Calculated properties

According to r²SCAN+rVV10 on rev-vdW-DF2 geometries, an ordered monolayer of the phosphonic acid C11H23O3P (R-PO(OH)2 → RPO3H* + ½ H2, R = undec-10-enyl) on bare Ni(111) (remark: this kind of calculation missed its lab check) has a surface coverage that minimizes the energy per molecule (out of 3.21, 3.85 and 4.81) of 4.81 molecules/nm².

At the optB88-vdW on rev-vdW-DF2 geometries level, an ordered monolayer of the phosphonic acid C6H6F9O3P (R-PO(OH)2 → RPO3H* + H*, R = 1H,1H,2H,2H-perfluorohexyl, H* on a surface anion) on pristine anatase TiO2(101) (remark: this kind of calculation missed its lab check) shows a surface coverage that minimizes the energy per molecule (out of 2.07, 2.58 and 3.45) of 2.58 molecules/nm².

According to r²SCAN+rVV10 on rev-vdW-DF2 geometries, an ordered monolayer of the phosphonic acid C6H7O3P (R-PO(OH)2 → RPO3* + H2, R = phenyl) on bare RuAl(110) (remark: this kind of calculation missed its lab check; r2SCAN+rVV10's magnetism here may be an artefact; at one density or more, the molecules pull a cation off the surface, and may etch it) has a packing density with the lower energy per molecule (3.19 vs. 3.99) of 3.19 molecules/nm².

At the BEEF-vdW on rev-vdW-DF2 geometries level, an ordered monolayer of the phosphonic acid C6H6F9O3P (R-PO(OH)2 → RPO3H* + ½ H2, R = 1H,1H,2H,2H-perfluorohexyl) on adsorbate-free Ir(111) surface (remark: this kind of calculation missed its lab check) shows a surface coverage that minimizes the energy per molecule (out of 2.24, 2.62 and 3.14) of 3.14 molecules/nm².

At the BEEF-vdW on rev-vdW-DF2 geometries level, an ordered monolayer of the phosphonic acid C12H11O3P (R-PO(OH)2 → RPO3H* + H*, R = biphenyl-4-yl, H* on a surface anion) on bare GaN(10-10) surface (remark: this kind of calculation missed its lab check; at one density or more, protons moved, so the layer isn't quite the equation's product) shows a surface coverage that minimizes the energy per molecule (out of 2.43, 3.04 and 4.06) of 3.04 molecules/nm².

According to r²SCAN+rVV10 on rev-vdW-DF2 geometries, an ordered monolayer of the thiol C11H22S (R-SH → RS* + ½ H2, R = undec-10-enyl) on bare TiN(100) surface (remark: this kind of calculation missed its lab check) has a surface coverage that minimizes the energy per molecule (out of 3.2, 3.74 and 4.48) of 3.20 molecules/nm².

At the BEEF-vdW on rev-vdW-DF2 geometries level, an ordered monolayer of the phosphonic acid C10H6F17O3P (R-PO(OH)2 → RPO3* + H2, R = 1H,1H,2H,2H-perfluorodecyl) on bare NiAl(110) surface (remark: this kind of calculation missed its lab check) shows a surface coverage that minimizes the energy per molecule (out of 2.47, 2.89 and 3.46) of 3.46 molecules/nm².

According to optB88-vdW on rev-vdW-DF2 geometries, an ordered monolayer of the thiol C10H5F17S (R-SH → RS* + H*, R = 1H,1H,2H,2H-perfluorodecyl, H* on a surface anion) on bare tetragonal SrTiO3(001), SrO-ended (remark: this kind of calculation missed its lab check) has a surface coverage that minimizes the energy per molecule (out of 1.65, 2.2 and 3.3) of 1.65 molecules/nm².

At the r²SCAN+rVV10 on rev-vdW-DF2 geometries level, an ordered monolayer of the carboxylic acid C13H10O2 (R-COOH → RCOO* + ½ H2, R = biphenyl-4-yl) on bare Pt(111) (remark: this kind of calculation missed its lab check) shows a surface coverage that minimizes the energy per molecule (out of 3.75, 4.28 and 5) of 5.00 molecules/nm².

According to r²SCAN+rVV10 on rev-vdW-DF2 geometries, an ordered monolayer of the thiol C11H25NS (R-SH → RS* + H*, R = 11-aminoundecyl, H* on a surface anion) on bare rutile SnO2(110) (remark: this kind of calculation missed its lab check; sensitive to the slab's thickness) has a surface coverage that minimizes the energy per molecule (out of 2.33, 3.11 and 4.66) of 2.33 molecules/nm².

According to optB88-vdW on rev-vdW-DF2 geometries, an ordered monolayer of the sulfonic acid C4H10O3S (R-SO3H → RSO3* + ½ H2, R = butyl) on bare Au(111) (remark: this kind of calculation missed its lab check; without the herringbone reconstruction) has a surface coverage that minimizes the energy per molecule (out of 3.43, 3.92 and 4.58) of 4.58 molecules/nm².

According to rev-vdW-DF2, an ordered monolayer of C6H6O (R-OH → RO* + H*, R = phenyl, H* on a surface anion) on bare (001) surface of the monoclinic polymorph of ZrO2 (remark: this kind of calculation missed its lab check) has a packing density with the lower energy per molecule (2.48 vs. 3.73) of 2.48 molecules/nm².